At the BEEF-vdW level, Sc replacing Ta (Sc_Ta) in cubic Ni1 Ta3 (Pm3̄n, No. 223) (1 in every 24 substituted) shows a DOS within ~0.4 eV of E_F of 0.933 states/eV per atom.
According to WC, trigonal ordered Sr₀.₅Ca₀.₅Si₂ (P3̄m1, No. 164) has a DOS within ~0.4 eV of E_F of 0.210 states/eV per atom.
At the HSE03 level, neutral Mo on the Cr site (Mo_Cr) in tetragonal Cr1 Mo4 (I4/m, No. 87) (25 atoms/cell) shows a DOS within ~0.4 eV of E_F of 0.522 states/eV per atom.
At the DFT (r2SCAN) level, orthorhombic ordered SrAgAs₀.₅Sb₀.₅ (Amm2, No. 38) shows a DOS within ~0.4 eV of E_F of 0.042 states/eV per atom.
At the hybrid DFT (HSE06) level, Ga replacing Si (Ga_Si) (site 3 of 5) in trigonal C5 Ge2 Si5 (P3m1, No. 156) (1 in every 20 substituted) shows a DOS within ~0.4 eV of E_F of 0.086 states/eV per atom.
At the HISS level, Ti2Sn6S2AsSe13 (Cm) shows a DOS within ~0.4 eV of E_F of 0.110 states/eV per atom.
At the optB88-vdW level, orthorhombic C4 Mo1 Si3 (Pmm2, No. 25) shows a DOS within ~0.4 eV of E_F of 0.301 states/eV per atom.
At the DFT (r2SCAN) level, Al substituting for Ge (next to 3 Ir and 6 Mg) in MgIrGe (P-62m) (1 in 9) shows a DOS within ~0.4 eV of E_F of 0.314 states/eV per atom.
At the SG4 level, As replacing P (As_P) in tetragonal Fe2 P4 Sr1 (I4/mmm, No. 139) (1 in every 16 substituted) shows a DOS within ~0.4 eV of E_F of 0.572 states/eV per atom.
At the DFT (PBEsol) level, a neutral Sb vacancy (V_Sb) (site 2 of 2) in monoclinic In3 N1 P1 Sb1 (Cm, No. 8) (36 atoms/cell) shows a DOS within ~0.4 eV of E_F of 0.170 states/eV per atom.
At the hybrid DFT (HSE06) level, Mn substituting for Ag in hcp Ag (P63/mmc) (1 in 36) shows a DOS within ~0.4 eV of E_F of 0.228 states/eV per atom, a spin polarisation in the vicinity of the Fermi level of -0.94 % and a largest local magnetic moment (spin contribution) of 4.653 μB.
According to BEEF-vdW, neutral Nb on the Mn site (Nb_Mn) (site 1 of 2) in orthorhombic Fe1 Mn3 Nb4 (Pmmm, No. 47) (32 atoms/cell) has a DOS within ~0.4 eV of E_F of 0.672 states/eV per atom, a spin polarisation in the vicinity of the Fermi level of 20.95 %, a net spin magnetization integrated over the cell of 1.772 μB and a largest local magnetic moment (spin contribution) of 0.802 μB.
At the DFT (PBEsol) level, monoclinic Sc1 Si8 Y7 (C2/m, No. 12) (far configuration) shows a DOS within ~0.4 eV of E_F of 0.543 states/eV per atom and an E_int of the pair (< 0 for attraction) of -0.002 eV.
According to SOGGA, monoclinic Cu1 Pd4 Sn1 (C2/m, No. 12) has a DOS within ~0.4 eV of E_F of 0.492 states/eV per atom.
According to DFT (PBEsol), hexagonal B2 Ce1 Co3 (P6/mmm, No. 191) has a DOS within ~0.4 eV of E_F of 0.765 states/eV per atom.
At the DFT (LDA) level, trigonal Nb1 Si2 (P3₁12, No. 151) shows a DOS within ~0.4 eV of E_F of 0.324 states/eV per atom.